Calculated properties

Task: estimate the r2SCAN result for Sr5Bi2OTe (P4/mmm) (on the lattice of Sr5Bi2OSe).
Answer: second-order elastic constant C$_{33}$ 91.99 GPa, second-order elastic constant C$_{44}$ 18.98 GPa, Poisson's ratio (Voigt–Reuss–Hill average) 0.255, longitudinal sound speed in the polycrystalline material 3.779 km s⁻¹, aggregate shear-wave velocity V$_{S}$ 2.169 km s⁻¹ and Debye temperature from elastic constants 225.3 K

Q: What does HISS give for body-centered tetragonal NbO$_{2}$ (I4$_{1}$/a)?
A: The second-order elastic constant C$_{33}$ is 453.7 GPa, the second-order elastic constant C$_{44}$ is 102.4 GPa, the Poisson's ratio (Voigt–Reuss–Hill average) is 0.312, the longitudinal sound speed in the polycrystalline material is 8.306 km s⁻¹, the aggregate shear-wave velocity V$_{S}$ is 4.338 km s⁻¹ and the Debye temperature from elastic constants is 639.5 K.
Measurements on it find a C33 of 388 GPa (low-temperature phase (distorted rutile), at low temperature), a C44 of 94 GPa (single crystal, 293 K), a Poisson's ratio of 0.319 (tetragonal, 296 K, Hill average from single-crystal constants, ultrasonic pulse), a longitudinal speed of sound of 7.877 km/s (tetragonal, 298 K, Hill average from single-crystal constants, ultrasonic pulse), a transverse speed of sound of 4.041 km/s (tetragonal, 296 K, Hill average from single-crystal constants, ultrasonic pulse) and a Debye temperature of 597.1 K (tetragonal, 298 K, from elastic constants, Hill average from single-crystal constants, ultrasonic pulse).

Q: What does PBEsol give for Nb$_{4}$W$_{2}$PtCu (R$\bar{3}$m)?
A: The second-order elastic constant C$_{33}$ is 352.0 GPa, the second-order elastic constant C$_{44}$ is 45.34 GPa, the Poisson's ratio (Voigt–Reuss–Hill average) is 0.384, the longitudinal sound speed in the polycrystalline material is 4.856 km s⁻¹, the aggregate shear-wave velocity V$_{S}$ is 2.106 km s⁻¹ and the Debye temperature from elastic constants is 280.2 K.

Q: What does PBEsol give for TaV4W5 (P4/mmm)?
A: The second-order elastic constant C$_{33}$ is 400.4 GPa, the second-order elastic constant C$_{44}$ is 56.84 GPa, the Poisson's ratio (Voigt–Reuss–Hill average) is 0.375, the longitudinal sound speed in the polycrystalline material is 4.922 km s⁻¹, the aggregate shear-wave velocity V$_{S}$ is 2.199 km s⁻¹ and the Debye temperature from elastic constants is 301.8 K.

Task: estimate the r2SCAN result for SrTa2O6 (P4/mmm).
Answer: second-order elastic constant C$_{33}$ 435.4 GPa, second-order elastic constant C$_{44}$ 59.89 GPa, Poisson's ratio (Voigt–Reuss–Hill average) 0.299, longitudinal sound speed in the polycrystalline material 6.940 km s⁻¹, aggregate shear-wave velocity V$_{S}$ 3.714 km s⁻¹ and Debye temperature from elastic constants 515.4 K

Q: What does PBEsol give for AlB2-type YB$_{2}$?
A: The second-order elastic constant C$_{33}$ is 350.8 GPa, the second-order elastic constant C$_{44}$ is 171.7 GPa, the Poisson's ratio (Voigt–Reuss–Hill average) is 0.145, the longitudinal sound speed in the polycrystalline material is 8.663 km s⁻¹, the aggregate shear-wave velocity V$_{S}$ is 5.584 km s⁻¹ and the Debye temperature from elastic constants is 801.0 K.

Q: What does PBEsol give for HfCrN (P4/nmm)?
A: The second-order elastic constant C$_{33}$ is 479.2 GPa, the second-order elastic constant C$_{44}$ is 81.65 GPa, the Poisson's ratio (Voigt–Reuss–Hill average) is 0.282, the longitudinal sound speed in the polycrystalline material is 6.226 km s⁻¹, the aggregate shear-wave velocity V$_{S}$ is 3.428 km s⁻¹ and the Debye temperature from elastic constants is 502.2 K.

Q: What does PBEsol give for W2IrCo2Si4 (P3m1)?
A: The second-order elastic constant C$_{33}$ is 343.9 GPa, the second-order elastic constant C$_{44}$ is 76.77 GPa, the Poisson's ratio (Voigt–Reuss–Hill average) is 0.333, the longitudinal sound speed in the polycrystalline material is 5.678 km s⁻¹, the aggregate shear-wave velocity V$_{S}$ is 2.838 km s⁻¹ and the Debye temperature from elastic constants is 389.1 K.

Task: estimate the PBEsol+D3 result for Na$_{2}$BrI (P4/mmm).
Answer: second-order elastic constant C$_{33}$ 52.07 GPa, second-order elastic constant C$_{44}$ 7.97 GPa, Poisson's ratio (Voigt–Reuss–Hill average) 0.275, longitudinal sound speed in the polycrystalline material 3.262 km s⁻¹, aggregate shear-wave velocity V$_{S}$ 1.816 km s⁻¹ and Debye temperature from elastic constants 197.4 K

Task: estimate the PBEsol result for WPd8 (I4/mmm).
Answer: second-order elastic constant C$_{33}$ 291.8 GPa, second-order elastic constant C$_{44}$ 113.9 GPa, Poisson's ratio (Voigt–Reuss–Hill average) 0.336, longitudinal sound speed in the polycrystalline material 5.029 km s⁻¹, aggregate shear-wave velocity V$_{S}$ 2.500 km s⁻¹ and Debye temperature from elastic constants 342.1 K

Q: What does PBEsol give for LiAlC (P6$_{3}$/mmc)?
A: The second-order elastic constant C$_{33}$ is 40.09 GPa, the second-order elastic constant C$_{44}$ is 49.35 GPa, the Poisson's ratio (Voigt–Reuss–Hill average) is 0.216, the longitudinal sound speed in the polycrystalline material is 8.089 km s⁻¹, the aggregate shear-wave velocity V$_{S}$ is 4.866 km s⁻¹ and the Debye temperature from elastic constants is 706.7 K.

Task: estimate the r2SCAN result for NbSbO$_{5}$ (P4/nmm) (on the lattice of NbVO5).
Answer: second-order elastic constant C$_{33}$ 132.4 GPa, second-order elastic constant C$_{44}$ 45.57 GPa, Poisson's ratio (Voigt–Reuss–Hill average) 0.366, longitudinal sound speed in the polycrystalline material 5.808 km s⁻¹, aggregate shear-wave velocity V$_{S}$ 2.667 km s⁻¹ and Debye temperature from elastic constants 376.8 K